Simulation summary

tetragonal Sr-Sn compound Sr5Sn3 (I4/mcm, No. 140) by r2SCAN meta-GGA => sunlight absorbed by an opaque piece 56 %, daylight through a 10 nm film 21 %, width of hyperbolic range 0.00 eV, mean interband ε2 from 800 to 2500 nm 7.9
cubic Ru-Nb-In compound Ru2NbIn (Fm-3m, No. 225) by r2SCAN meta-GGA => sunlight absorbed by an opaque piece 43 %, daylight through a 10 nm film 11 %, mean interband ε2 from 800 to 2500 nm 15
orthorhombic lithium mercury iodide (LiHg2I) (Cmcm, No. 63) by r2SCAN+rVV10 => sunlight absorbed by an opaque piece 55 %, daylight through a 10 nm film 42 %, width of hyperbolic range 0.66 eV, mean interband ε2 from 800 to 2500 nm 6.5
La4BiSb2P (P2/m) by r2SCAN+rVV10 => sunlight absorbed by an opaque piece 62 %, daylight through a 10 nm film 43 %, width of hyperbolic range 0.00 eV, mean interband ε2 from 800 to 2500 nm 11
tetragonal Sc2La2Ge2C (I4/mmm, No. 139) by r2SCAN meta-GGA => sunlight absorbed by an opaque piece 55 %, daylight through a 10 nm film 36 %, width of hyperbolic range 0.00 eV, mean interband ε2 from 800 to 2500 nm 19
cubic Nb-Ru-Ir-Zn compound NbRuIrZn (F-43m, No. 216) by r2SCAN meta-GGA => sunlight absorbed by an opaque piece 44 %, daylight through a 10 nm film 14 %, mean interband ε2 from 800 to 2500 nm 24
rhombohedral potassium indium hydride (KInH) (R-3m, No. 166) by r2SCAN+rVV10 => sunlight absorbed by an opaque piece 65 %, daylight through a 10 nm film 40 %, width of hyperbolic range 0.00 eV, mean interband ε2 from 800 to 2500 nm 7.0
monoclinic La-In-Sn compound La2In2Sn (C2/m, No. 12) by r2SCAN meta-GGA => sunlight absorbed by an opaque piece 46 %, daylight through a 10 nm film 24 %, width of hyperbolic range 0.00 eV, mean interband ε2 from 800 to 2500 nm 34